formula & symmetry & functional & remark & result & experiment \\
\hline
monoclinic Cr$_2$BrCl$_3$ & Pm & r2SCAN+U+rVV10 & - & Curie–Weiss temperature -84 K & - \\
Sr2NiAsO6 & Fm-3m & r2SCAN+U & - & ΔH$_f$ -2.12 eV per atom & - \\
tetragonal CuRhNb$_2$ & P4/mmm & DFT (r2SCAN) & - & Drude plasma frequency 6.24 eV; Fermi-surface rms average of v$_F$ 5.71 ×10⁵ m/s; electrical resistivity times electron MFP 7.71 ×10⁻¹⁶ Ω m²; ħω_p,min 6.16 eV; maximum plasma frequency 6.39 eV; resistivity scaling figure of merit ρλ for the best axis 7.70 ×10⁻¹⁶ Ω m² & - \\
monoclinic BaSeO$_3$ & P2$_1$/c & DFT (r2SCAN) & - & ΔH$_f$ -2.02 eV per atom & BaSeO3 (P21/m): formation enthalpy = -1040.6 kJ/mol (single crystal, 298 K) \\
FrWF6 & C2/c & r2SCAN+U & - & francium electric field gradient (V$_{zz}$) 2.57 ×10²¹ V/m²; quadrupole asymmetry parameter for francium 0.18; tungsten electric field gradient (V$_{zz}$) -25.3 ×10²¹ V/m²; quadrupole asymmetry parameter for tungsten 0.68 & - \\
tetragonal Zn$_2$Ba$_3$ & P4/mmm & DFT (r2SCAN) & - & mean net atomic charge of Ba from Bader analysis 0.77 e; mean net atomic charge of Zn from Bader analysis -1.15 e & - \\
Ca2Zn3GaGe4 & P-4m2 & DFT (r2SCAN) & - & mean net atomic charge of Ca from Bader analysis 1.43 e; mean net atomic charge of Zn from Bader analysis 0.04 e; mean net atomic charge of Ga from Bader analysis 0.11 e; mean net atomic charge of Ge from Bader analysis -0.77 e & - \\
triclinic ReTlLi$_2$Br$_8$ & P$\bar{1}$ & r2SCAN+rVV10 & - & conduction-band effective mass at 4° from the c axis 1.1 m_e; m$_e$* (15° from a*) 6.5 m_e; electron effective mass at 25° from the b axis 19 m_e & - \\
rhombohedral BiAgY$_4$S$_8$ & R3m & r2SCAN+rVV10 & - & mean Bader basin volume V$_{Bader}$ of Ag 24.2 Å3; mean Bader basin volume V$_{Bader}$ of Y 15.2 Å3; mean Bader basin volume V$_{Bader}$ of Bi 21.7 Å3; mean Bader basin volume V$_{Bader}$ of S 32.2 Å3 & - \\
orthorhombic AuPt$_2$Ca$_3$ & Cmmm & DFT (r2SCAN) & - & optical reflectivity R at 450 nm 57 %; optical reflectivity R at 550 nm 70 %; optical reflectivity R at 633 nm 74 %; optical reflectivity R at 650 nm 74 % & - \\
hexagonal LuRbSe$_2$ & P6$_3$/mmc & r2SCAN+rVV10 & - & magnitude of e²qQ/h at the Lu site 198 MHz; highest ν$_{NQR}$(Lu) 42.5 MHz; selenium electric field gradient (V$_{zz}$) -0.73 ×10²¹ V/m²; quadrupole asymmetry parameter for selenium 0.00 & - \\
tetragonal AgGe$_4$Te$_5$ & I4/mmm & r2SCAN+rVV10 & - & colour parameter L* 90; a* (CIELAB colour) 1; CIE 1976 b* coordinate -1; CIE 1976 a,b chroma 2 & - \\
DyCu2InO4 & P-3m1 & r2SCAN shifted to the HSE06 gap & 4f levels left out & calculated absorption onset relative to the band gap 1.18 eV; direct absorption onset at α = 10 μm⁻¹ 4.65 eV; α$_{dir}$(589 nm) 0.00 per μm; theoretical maximum power conversion efficiency of a 0.5 μm thick solar cell from direct absorption 3.3 % & - \\
trigonal RuBaTeO$_6$ & P312 & DFT (r2SCAN) & - & K/μ 2.49; longitudinal wave speed c$_L$ 5.21 km/s; transverse sound velocity 2.67 km/s; average elastic wave velocity v$_m$ 2.99 km/s; Debye characteristic temperature 357 K; amorphous limit of the lattice thermal conductivity 0.95 W/m·K & - \\
tetragonal Zn$_2$TiMg & P4/mmm & DFT (r2SCAN) & - & reflectance trough wavelength 720 nm; minimum reflectance of the dip 50 % & - \\
monoclinic Ca$_4$YbO$_{10}$B$_3$ & Cm & r2SCAN shifted to the HSE06 gap & - & long-wavelength refractive index 1.63; electronic contribution to the dielectric constant 2.65; refractive index at 589 nm 1.64; birefringence in the long-wavelength limit 0.022; birefringence at a wavelength of 589 nm 0.021; V-number 86 & - \\
orthorhombic Ag$_2$Y$_2$La & Cmcm & DFT (r2SCAN) & - & atomic volume 27.1 Å3/atom & - \\
monoclinic AuLi$_5$O$_4$ & C2/m & r2SCAN with spin–orbit coupling & - & spin splitting of the valence band 0.00 meV; valence-band spin-splitting constant 0.00 eV Å; magnitude of the conduction-band spin splitting 0.00 meV; SOC-induced spin-splitting parameter α (conduction band) 0.00 eV Å & - \\
orthorhombic RuMo$_2$V$_3$ & Cmmm & DFT (r2SCAN) & - & 3d-projected electron count per V site in the occupied bands 3.8; V 3d-band center vs. E$_F$ (occupied states) -2.11 eV; 4d-projected electron count per Mo site in the occupied bands 5.4; Mo 4d-band center vs. E$_F$ (occupied states) -2.46 eV; 4d-projected electron count per Ru site in the occupied bands 7.3; Ru 4d-band center vs. E$_F$ (occupied states) -3.19 eV & - \\
cubic AuPdTiMg & F$\bar{4}$3m & DFT (r2SCAN) & - & ε$_2$^inter(3 eV) 11; ε$_2$^inter(5 eV) 6.9 & - \\
orthorhombic MgDyCsTe$_3$ & Cmcm & hybrid DFT (HSE06) & 4f levels left out & calculated bandgap energy 2.36 eV & - \\
La2CoGaO6 & R-3 & r2SCAN+U & - & electron density-of-states effective mass 2.2 m_e; effective density of states for electrons at T = 300 K 8.1e+19 per cm³; energy of the next conduction band above the lowest one 1.15 eV; effective hole mass 4.0 m_e; m$_h$* (DOS) 9.7 m_e; effective DOS N$_v$ (T = 300 K) 7.6e+20 per cm³ & - \\
monoclinic NpLaSr$_2$O$_6$ & P2$_1$/c & DFT (r2SCAN) & - & hole mass 20° off the bc-plane normal 16 m_e; effective mass of holes in the b direction 20 m_e & - \\
NpPd5Al2 & I4/mmm & DFT (r2SCAN) & - & electronic density of states N(E$_F$) with SO coupling 0.39 per eV per atom & - \\
tetragonal RhMnYGe$_2$ & I$\bar{4}$m2 & DFT (r2SCAN) & - & product of resistivity and electron mean free path along the least favourable axis 34.6 ×10⁻¹⁶ Ω m² & - \\
ScZnAl & Immm & DFT (r2SCAN) & - & product of resistivity and electron mean free path along the least favourable axis 12.8 ×10⁻¹⁶ Ω m²; degree of transport spin polarisation -3 % & - \\
rhombohedral Ir$_3$Cu$_3$S$_8$ & R$\bar{3}$m & DFT (r2SCAN) & - & copper 3d density of states at the Fermi energy per eV per copper atom 0.56; iridium 5d density of states at the Fermi energy per eV per iridium atom 0.65; sulfur 3p density of states at the Fermi energy per eV per sulfur atom 0.59 & - \\
Fr2TlCuBr6 & Fm-3m & r2SCAN+rVV10 & - & 6s-projected electron count per Tl site in the occupied bands 1.4; Tl 6s-band center vs. E$_F$ (occupied states) -5.41 eV; 6p-projected electron count per Tl site in the occupied bands 1.3; 3d-projected electron count per Cu site in the occupied bands 9.6; Cu 3d-band center vs. E$_F$ (occupied states) -1.78 eV; 4p-projected electron count per Br site in the occupied bands 5.5 & - \\
trigonal Nb$_3$S$_4$ & P$\bar{3}$m1 & r2SCAN+rVV10 & - & rigidity modulus 47.3 GPa; E 118 GPa; Poisson ratio 0.25; ρ 5.64 g cm⁻³; bulk modulus under hydrostatic loading 66.7 GPa; universal elastic anisotropy index 2.5 & - \\
monoclinic C$_8$H$_{24}$Cl$_2$N$_2$O & C2/c & r2SCAN+rVV10 & - & rigidity modulus 5.0 GPa; E 13.4 GPa; Poisson ratio 0.35; ρ 1.26 g cm⁻³; bulk modulus under hydrostatic loading 13.9 GPa; universal elastic anisotropy index 5.0 & - \\
BaLaSb2S6 & P21/c & r2SCAN+rVV10 shifted to the HSE06 gap & - & calculated absorption onset relative to the band gap 0.63 eV; direct absorption onset at α = 10 μm⁻¹ 2.95 eV; α$_{dir}$(589 nm) 0.00 per μm; theoretical maximum power conversion efficiency of a 0.5 μm thick solar cell from direct absorption 10.1 % & - \\
triclinic UIn$_2$HgI$_6$ & P1 & r2SCAN+U & - & effective mass of holes at 13° to the b-axis 0.93 m_e; hole eff. mass (11° from [1$\bar{1}$1]) 1.6 m_e; hole mass 26° off the bc-plane normal 5.6 m_e & - \\